Calculations on AuCd-type MoPt (-0.8% biaxial strain in the (010) plane) with GGA-PBEsol yield a lowest optical phonon frequency at Γ (imaginary shown as negative) of 98.02 1/cm.
With GGA-PBEsol, we obtain for PbWF6 (space group R-3) a lowest optical phonon frequency at Γ (imaginary shown as negative) of 69.32 1/cm.
Calculations on Li2TiN2 (space group P-3m1) (+1.2% uniaxial strain along [1-100]) with r²SCAN yield a lowest optical phonon frequency at Γ (imaginary shown as negative) of 72.03 1/cm, a mean electronic dielectric constant ε_∞ of 8.846 and a long-wavelength refractive index n_∞ averaged over polarisation directions of 2.974.
With GGA-PBEsol, we obtain for BaMoO4 (space group I41/amd) a lowest optical phonon frequency at Γ (imaginary shown as negative) of 60.54 1/cm, a mean electronic dielectric constant ε_∞ of 3.198, a Tr(κ_L)/3 at 300 K of 2.869 W/m-K, a lattice contribution to the thermal conductivity normal to the c axis at 300 K of 2.285 W/m-K, an average κ_L at 300 K (isotopically pure) of 2.880 W/m-K and a long-wavelength refractive index n_∞ averaged over polarisation directions of 1.788.
Calculations on WAlO4 (space group C2/m) (+0.5% biaxial strain in the (010) plane) with GGA-PBEsol yield a lowest optical phonon frequency at Γ (imaginary shown as negative) of 155.2 1/cm.
Calculations on RbSrBiBr6 (space group P312) with HSE yield a lowest optical phonon frequency at Γ (imaginary shown as negative) of 19.53 1/cm.
With rVV10, we obtain for CO2 (space group Pnma) (at 2 GPa) a lowest optical phonon frequency at Γ (imaginary shown as negative) of 57.27 1/cm.
With HSE, we obtain for Y2Sc3In2N7 (space group R3m) (-4.5% biaxial strain in the (0001) plane, other dimensions held) a lowest optical phonon frequency at Γ (imaginary shown as negative) of 74.92 1/cm.
With GGA-PBEsol, we obtain for InGa4Sb5 (space group R3m) a lowest optical phonon frequency at Γ (imaginary shown as negative) of 28.35 1/cm.
With GGA-PBEsol, we obtain for hexagonal BaBr2 (+3% uniaxial strain along [1-100]) a lowest optical phonon frequency at Γ (imaginary shown as negative) of 38.97 1/cm, a mean electronic dielectric constant ε_∞ of 3.873 and a long-wavelength refractive index n_∞ averaged over polarisation directions of 1.968. In the lab, unstrained BaBr2 (orthorhombic, Pnma) shows a refractive index of 1.75 (at 589 nm).
Calculations on CsYO2 (space group R-3m) with r²SCAN yield a lowest optical phonon frequency at Γ (imaginary shown as negative) of 56.31 1/cm, a Tr(κ_L)/3 at 300 K of 6.736 W/m-K, a lattice contribution to the thermal conductivity normal to the c axis at 300 K of 7.874 W/m-K, a lattice thermal conductivity κ_L along c at 300 K of 4.460 W/m-K and an average κ_L at 300 K (isotopically pure) of 6.738 W/m-K.
Calculations on BAlAs2 (space group Pmm2) (+3% biaxial strain in the (001) plane) with PET-OMat-S+D3(BJ) (machine-learned potential) yield a lowest optical phonon frequency at Γ (imaginary shown as negative) of 64.11 1/cm.
With r²SCAN, we obtain for Cd2ZrO4 (space group Pbam) a lowest optical phonon frequency at Γ (imaginary shown as negative) of 65.22 1/cm, a mean electronic dielectric constant ε_∞ of 4.790 and a long-wavelength refractive index n_∞ averaged over polarisation directions of 2.189.
With PET-OMat-S (machine-learned potential), we obtain for SrAg2S2 (space group I41/amd) (+2% uniaxial strain along [110]) a lowest optical phonon frequency at Γ (imaginary shown as negative) of 24.14 1/cm.
With PET-OMAD-S (machine-learned potential), we obtain for YPt3B (space group P4mm) a lowest optical phonon frequency at Γ (imaginary shown as negative) of 83.41 1/cm.
Calculations on LiCuGa2Se4 (space group I-42m) with PET-OMAD-S (machine-learned potential) yield a lowest optical phonon frequency at Γ (imaginary shown as negative) of 70.25 1/cm.
Calculations on RbNaCdF6 (space group P312) with r²SCAN (remark: doubtful: a missing or small moment may come from starting with too little spin, or none) yield a lowest optical phonon frequency at Γ (imaginary shown as negative) of 37.12 1/cm.
Calculations on chalcopyrite AuInS2 (on the lattice of AgInS2) with r²SCAN yield a lowest optical phonon frequency at Γ (imaginary shown as negative) of -47.68 1/cm.
Calculations on Ra3SrO4 (space group Cmmm) with GGA-PBEsol yield a lowest optical phonon frequency at Γ (imaginary shown as negative) of -96.18 1/cm, a mean electronic dielectric constant ε_∞ of 4.318 and a long-wavelength refractive index n_∞ averaged over polarisation directions of 2.078.
Calculations on VIr2Rh (space group P4/mmm) (-1% biaxial strain in the (110) plane) with HSE yield a lowest optical phonon frequency at Γ (imaginary shown as negative) of 124.0 1/cm.
With GGA-PBEsol, we obtain for Ge3Si11 (space group R3m) (+2.4% uniaxial strain along [1-100]) a lowest optical phonon frequency at Γ (imaginary shown as negative) of 51.43 1/cm.
With HSE, we obtain for Ga4N3As (space group Pmm2) a lowest optical phonon frequency at Γ (imaginary shown as negative) of 90.70 1/cm.
With EAM (force field), we obtain for Mo2PtNi (space group Pmm2) a lowest optical phonon frequency at Γ (imaginary shown as negative) of 58.85 1/cm.
Calculations on MgHg3ZnTe5 (space group R3m) (at 4.5 GPa) with PET-OMat-S (machine-learned potential) yield a lowest optical phonon frequency at Γ (imaginary shown as negative) of 10.40 1/cm.
With GGA-PBEsol, we obtain for CsNaSeF6 (space group P312) a lowest optical phonon frequency at Γ (imaginary shown as negative) of 48.40 1/cm, a mean electronic dielectric constant ε_∞ of 2.145, a long-wavelength refractive index n_∞ averaged over polarisation directions of 1.464 and an optical anisotropy Δn (n_e − n_o) of -0.003.
Calculations on Heusler MnRh2Sn with HSE12 yield a lowest optical phonon frequency at Γ (imaginary shown as negative) of 177.0 1/cm.
Calculations on Sc4In3N7 (space group R-3m) with r²SCAN yield a lowest optical phonon frequency at Γ (imaginary shown as negative) of 72.60 1/cm, a Tr(κ_L)/3 at 300 K of 10.08 W/m-K, a lattice contribution to the thermal conductivity normal to the c axis at 300 K of 11.56 W/m-K, a lattice thermal conductivity κ_L along c at 300 K of 7.120 W/m-K and an average κ_L at 300 K (isotopically pure) of 10.09 W/m-K.
Calculations on Ta8CuRuRh2 (space group I4/mmm) (on the lattice of Zr8CuRuRh2) with GGA-PBEsol yield a lowest optical phonon frequency at Γ (imaginary shown as negative) of -132.7 1/cm.
Calculations on CsKSbH (space group P3m1) with BEEF-vdW yield a lowest optical phonon frequency at Γ (imaginary shown as negative) of 24.95 1/cm.
Calculations on Ta10MoW (space group C2/m) (-0.75% biaxial strain in the (001) plane) with r²SCAN yield a lowest optical phonon frequency at Γ (imaginary shown as negative) of 71.25 1/cm.
With GGA-PBEsol, we obtain for KF3 (space group R-3m) a lowest optical phonon frequency at Γ (imaginary shown as negative) of 116.5 1/cm, a mean electronic dielectric constant ε_∞ of 2.554, a long-wavelength refractive index n_∞ averaged over polarisation directions of 1.598 and an optical anisotropy Δn (n_e − n_o) of 0.617.
Calculations on SiO2 (space group C2) (-2.4% biaxial strain in the (010) plane, other dimensions held) with r²SCAN yield a lowest optical phonon frequency at Γ (imaginary shown as negative) of 40.02 1/cm.